## reaction Rh(cyclo[CH2CH2CHCHCH2CHCHCH])(acac)* → Rh(acac)* + cyclo[CH2CH2CHCHCH2CHCHCH]* on Rh(211), acac: acetylacetonate
RPBE//rev-vdW-DF2 results
remark: this method puts whole depositions too far uphill
reaction energy (each species adsorbed separately): -0.22 eV

## the reaction SiF3N(CH3)2* → N(CH3)2* + SiF3* on Co/Si-terminated CoSi(100)
r²SCAN+rVV10//rev-vdW-DF2 results
remark: not checked against measurements; the slab's lower magnetic state isn't used
reaction energy (each species adsorbed separately): -0.59 eV

## reaction Ta(Cp)* → Ta* + (Cp)* on N-terminated ε-TaN(10-11)
optB88-vdW//rev-vdW-DF2 results
remark: this method puts whole depositions too far uphill
reaction energy (each species adsorbed separately): 1.34 eV

## reaction Ru(Cp)* + O* → Ru(cyclo[CCHCHCHCH])* + OH* on Ru(0001)
optB88-vdW//rev-vdW-DF2 results
remark: this method puts whole depositions too far uphill
reaction energy (each species adsorbed separately): 0.71 eV

## elementary step HCOO* → CO₂* + H* on F-covered Ir(111) with 13.6 preadsorbed F atoms per nm², 1.03 nm² cell
rev-vdW-DF2 results
remark: not checked against measurements
reaction energy (each species adsorbed separately): 0.34 eV

## reaction Al(iPr-amd)(CH3)* → Al(iPr-amd)* + CH3* on Cu(111), iPr-amd: N,N'-diisopropylacetamidinate
optB88-vdW//rev-vdW-DF2 results
remark: this method puts whole depositions too far uphill
reaction energy (each species adsorbed separately): 0.58 eV

## surface step MoF₅* + SiH₃* → MoF₄* + SiH₃F* on the silicon-terminated (112) face of tetragonal MoSi₂
rev-vdW-DF2 results
remark: this method puts whole depositions too far uphill
reaction energy (each species adsorbed separately): 0.16 eV

## a-Al₂O₃ (7.2 OH/nm²), reaction O-H* + WF6 → O-WF5* + HF at a full inhibitor layer of bis(dimethylamino)dimethylsilane (bound by SiMe2(NMe2)2 + H* → SiC4H12N* + C2H7N; 1.8 per nm²), less one molecule per cell,, 1.11 nm² cell
HSE06-D3(BJ)//r²SCAN+rVV10 results
remark: not checked against measurements; one patch of a glass that a learned potential made; other bonds change too; the slab has a lower form
reaction energy (from the separated reactants to the adsorbed products): -1.91 eV
reaction energy (from the separated reactants to the separated products): -1.23 eV

## otherwise clean Si(001)-2×1, with its top two layers of Ge, reaction Cl* + H* → HCl(g) (recombinative desorption) at the two atoms of one dimer (Ge-Cl and Ge-H), 2.36 nm² cell
rev-vdW-DF2//r²SCAN+rVV10 results
remark: not checked against measurements
reaction energy (to the separated products): 1.57 eV
reaction energy (to the adsorbed products, before desorption): 1.31 eV
desorption energy of the gaseous product: 0.26 eV

## surface reaction AlF₃_ads → AlF₂_ads + F_ads on single-crystal Mo(111)
optB88-vdW//rev-vdW-DF2 results
remark: this method puts whole depositions too far uphill
reaction energy (each species adsorbed separately): 0.59 eV

## clean TiN (100) facet, reaction MoCl5 → MoCl4* + Cl* at a full inhibitor layer of aniline (bound by aniline → C6H6N* + ½ H2; 4.5 per nm²), less one molecule per cell,, 1.78 nm² cell
rev-vdW-DF2//r²SCAN+rVV10 results
remark: not checked against measurements
reaction energy (from the separated reactants to the adsorbed products): -3.85 eV

## the reaction MoOCl4* + SiH3* → MoOCl3* + SiH3Cl* on Si-terminated Mo5Si3(110)
optB88-vdW//rev-vdW-DF2 results
remark: this method puts whole depositions too far uphill; a bond is so stretched that an adsorbate may be little more than its pieces
reaction energy (each species adsorbed separately): -0.28 eV

## the reaction Co(CH3CH(CH2)NC(CH3)NCH(CH3)CH3)(iPr-amd)* → Co(iPr-amd)* + CH3CH(CH2)NC(CH3)NCH(CH3)CH3* on Al/Co-terminated CoAl(110), iPr-amd: N,N'-diisopropylacetamidinate
optB88-vdW//rev-vdW-DF2 results
remark: this method puts whole depositions too far uphill; the program warned about an electronic state
reaction energy (each species adsorbed separately): -0.77 eV

## surface scission of the Ni–CH₃N(CH₃)CH₂C(CH₃)O bond, Ni(CH₃N(CH₃)CH₂C(CH₃)O)* → Ni* + CH₃N(CH₃)CH₂C(CH₃)O*, on NiSi(111) with mixed Ni/Si termination
optB88-vdW//rev-vdW-DF2 results
remark: this method puts whole depositions too far uphill
reaction energy (each species adsorbed separately): -0.30 eV

## SiH₃SiHSiH₃* → SiH₃SiH* + SiH₃* on the Si-terminated ZrSi₂(021) surface (c < a < b)
r²SCAN+rVV10//rev-vdW-DF2 results
remark: not checked against measurements; a bond is so stretched that an adsorbate may be little more than its pieces
reaction energy (each species adsorbed separately): -1.02 eV

## amorphous Si₃N₄ surface with 4.3 NH₂ nm⁻² and 4.3 NH nm⁻², reaction C11H19O2* + H* → Hthd at a full inhibitor layer of 2,2,6,6-tetramethyl-3,5-heptanedione (enol) (bound by Hthd + NH2* → C11H19O2* + NH3; 1.7 per nm²), 1.16 nm² cell
ωB97M-V//r²SCAN+rVV10 results
remark: r2SCAN+rVV10 missed its lab check on layers' densities and losses; its edge-sharing tetrahedra may be unusually reactive; one patch of a glass that a learned potential made; the slab has a lower form
reaction energy (to the separated products): 4.27 eV

## otherwise bare Si(001)-(2×1), reaction AsH2* → AsH* + H* (decomposition of an adsorbed fragment; the group's H moves to a surface Si atom that is bonded to its site, and its As atom bonds to a surface Si atom that is bonded to its site) at neighbouring atoms of two dimers in one row (Si-AsH2 and Si-H), 2.36 nm² cell
RPBE//r²SCAN+rVV10 results
remark: not checked against measurements; the reference surface isn't in its lowest form
reaction energy (to the product, at the best site found): -1.30 eV

## elementary step Co(CH₂CHCH₂)* + O* → Co(CH₂CHCH)* + OH* on Co(0001)
rev-vdW-DF2 results
remark: this method puts whole depositions too far uphill
reaction energy (each species adsorbed separately): 0.17 eV

## breakup of surface-bound SiI₃ into surface-bound SiI₂ and I fragments on (021)-oriented, Si-terminated C49 TiSi₂ (crystal axes chosen so that a < c < b)
rev-vdW-DF2 results
remark: not checked against measurements; the surface itself rearranges; an adsorbate has partly split
reaction energy (each species adsorbed separately): -0.77 eV

## CH₃O* ⟶ CH₃* + O* at the Ni-terminated (100) facet of δ-phase Ni₂Si (lattice constants b < a < c)
rev-vdW-DF2 results
remark: not checked against measurements
reaction energy (each species adsorbed separately): -0.31 eV

## surface reaction SiH₂_ads → SiH_ads + H_ads on single-crystal W(110)
RPBE//rev-vdW-DF2 results
remark: not checked against measurements
reaction energy (each species adsorbed separately): -0.44 eV

## elementary step SiH₂N(CH₃)₂* + * → SiHN(CH₃)₂* + H* on Mo₃Si(110) with Si termination
r²SCAN+rVV10//rev-vdW-DF2 results
remark: not checked against measurements
reaction energy (each species adsorbed separately): 0.38 eV

## CH₃OH* dissociation into CH₃* and OH* on the Al/Sc-terminated Al₃Sc(111) surface
optB88-vdW//rev-vdW-DF2 results
remark: not checked against measurements
reaction energy (each species adsorbed separately): -1.55 eV

## elementary step SiClOH* + * → SiOH* + Cl* on tetragonal WSi₂(112) with Si termination
rev-vdW-DF2 results
remark: not checked against measurements
reaction energy (each species adsorbed separately): -0.17 eV

## the reaction RuF4* → RuF3* + F* on Al-terminated RuAl(100) precovered with 4.7 I per nm², 1.07 nm² cell
rev-vdW-DF2 results
remark: this method puts whole depositions too far uphill
reaction energy (each species adsorbed separately): -0.90 eV

## reaction NbF₅* + SiH₃* → NbF₄* + SiH₃F* on the Si-terminated NbSi₂(10-12) surface
r²SCAN+rVV10//rev-vdW-DF2 results
remark: this method puts whole depositions too far uphill
reaction energy (each species adsorbed separately): -0.53 eV

## elementary step SiI₂OCH₃* + * → SiIOCH₃* + I* on TaSi₂(10-12) with Si termination
r²SCAN+rVV10//rev-vdW-DF2 results
remark: not checked against measurements; a pose with a barely broken bond is lower; the surface itself rearranges
reaction energy (each species adsorbed separately): -0.43 eV

## a-HfO₂ (6.7 OH/nm²), reaction O-H* + HfCp(NMe2)3 → O-Hf(C5H5)(NMe2)2* + HNMe2 (HfCp(NMe2)3 = (cyclopentadienyl)tris(dimethylamido)hafnium) at a full inhibitor layer of bis(dimethylamino)dimethylsilane (bound by SiMe2(NMe2)2 + H* → SiC4H12N* + C2H7N; 1.7 per nm²), 1.19 nm² cell
HSE06-D3(BJ)//r²SCAN+rVV10 results
remark: not checked against measurements; a product has no bond to the surface, and might desorb; a surface atom is drawn up, over an unknown barrier; one patch of a glass that a learned potential made
reaction energy (from the separated reactants to the adsorbed products): -0.08 eV
reaction energy (from the separated reactants to the separated products): 0.08 eV

## the reaction CH2CH* → CH2* + CH* on Si-terminated NiSi2(111)
optB88-vdW//rev-vdW-DF2 results
remark: not checked against measurements
reaction energy (each species adsorbed separately): 1.00 eV

## the reaction SiHCl2* → SiHCl* + Cl* on Si-terminated CoSi2(111)
optB88-vdW//rev-vdW-DF2 results
remark: not checked against measurements
reaction energy (each species adsorbed separately): 0.07 eV

## reaction TiCpCl* → TiCl* + (Cp)* on Al-terminated γ-TiAl(110)
rev-vdW-DF2 results
remark: this method puts whole depositions too far uphill
reaction energy (each species adsorbed separately): 1.46 eV

## HfSiO₄ in non-crystalline form, reaction Si-O + H2O → Si-OH + H-O of one molecule with one Si-O bond, at one 1.61 Å bond picked as typical, with the attacked Si bonded to 4 O, and the leaving O to 1 Si and 2 Hf at angles of 96° and 159° to the bond
PBE0-D3(BJ) on r²SCAN+rVV10 geometries results
remark: the same calculation in r2SCAN+rVV10 missed its lab check on reaction energies; a learned potential made the glass; other bonds change too; the search is unsure in glasses with a metal; the attacked bond doesn't fully break
reaction energy (from the free gas and the empty glass, negative if favourable): 0.13 eV